Compound & Symmetry & System & Method & Remark & Result \\
\hline
Nb2S5 & C2/c & - & r²SCAN & - & volume 22.8 Å³ per atom \\
In$_4$GaAl$_2$As$_7$ & R3m & - & B3PW91 & - & theoretical widest gap near the Fermi level 1.053 eV; theoretical gap between filled and empty levels 1.053 eV \\
TlSe-type InGaTe2 & I4/mcm & Cu substituting for Ga, 1 in 8 & PET-OMat-S (machine-learned potential) & - & substitution energy 1.32 eV \\
Sc$_5$NO$_5$ & C2/m & neutral v$_\text{Sc}$ center (site 1 of 3), 33-atom supercell & HSE06 & - & density of states within about 0.4 eV of the Fermi level 0.159 states/eV per atom \\
zinc-blende cadmium telluride & F-43m & Zr$_\text{Cd}$ center, 1 out of 16 & r²SCAN & doubtful: the moment doesn't fit the electron count, so bands are partly filled on this k-mesh & net spin moment of the cell 1.75 μB; largest spin moment on one atom 1.089 μB \\
CdI2-type nickel dioxide & - & P$_\text{O}$ center, 1 out of 18 & r2SCAN+D3(BJ) & doubtful & substitution energy -1.58 eV \\
(010)-oriented CaLaCuTe$_3$ surface & P2$_1$/m & film thickness 6.4 Å & LDA & - & theoretical smallest direct gap 0.356 eV \\
ZrGeO4 & I41/a & Er substituting for Zr, 1 in 4 & GGA-PBEsol & - & lattice constant a 4.891 Å; lattice constant c 10.60 Å; mean distance from the doped site to its 8 nearest neighbours 2.266 Å; change in volume per atom 1.562 % \\
Rb$_2$K$_2$BeAs$_2$ & - & film with its surfaces parallel to the (11-20) planes, approximately 8 Å thick, indexed in the ordered unit cell, with Mg on the outermost Be sites & r²SCAN & - & electron affinity 2.36 eV \\
Cs$_2$NaLi$_3$As$_2$ & Pm & neutral v$_\text{Li}$ center (next to 3 As, 1 Li and 2 Na), 32-atom supercell, elemental reference states & r²SCAN & - & formation energy 1.21 eV \\
Sr$_2$TlSbO$_6$ & R-3 & neutral H$_\text{i}$ center, 30-atom supercell, elemental reference states & r²SCAN & - & formation energy 0.18 eV \\
(11-20)-oriented Hf$_2$ZnC surface & R-3m & film thickness 9.7 Å & MS-B86bl & doubtful: it includes the strain energy of another functional's geometry & surface energy 2.29 J/m² \\
Sn$_3$Ge$_7$Si$_2$ & Cm & neutral v$_\text{Sn}$ center (site 2 of 3), 36-atom supercell, elemental reference states & HSE06 & doubtful: it includes the strain energy of another functional's geometry & formation energy 2.95 eV \\
TiCo$_2$NiSi$_2$ & P2$_1$/m & neutral Co$_\text{Ni}$ center, 24-atom supercell, elemental reference states & HSE06 & doubtful: it includes the strain energy of another functional's geometry & formation energy 0.57 eV \\
ScNbRuRh & F-43m & neutral Ru-on-Sc antisite, 32-atom cell, from the pure elements & vdW-DF2 & doubtful: it includes the strain energy of another functional's geometry & formation energy 1.37 eV \\
CaCo2Sb2 & I4/mmm & (101) surface, 11.8 Å film & r²SCAN & - & mean distance to the nearest neighbour 2.619 Å; distance between the film's outermost nuclei 11.58 Å; shortest distance between two atoms 2.475 Å \\